Calculated properties

## Os2Al3 [I4/mmm], isolated [110] nanowire with a diameter of 0.99 nm, made, 25 atoms per repeat, as Al15Os10, 300 K, current along the wire, by projection on atomic spheres
DFT-r2SCAN results
remark: partly reconstructed from the ideal cut; magnetic here, unlike the bulk, perhaps spuriously; functionals differ widely on its moments; another spin state competes
relative contribution of under-coordinated atoms to the ballistic conductance: 91.0 %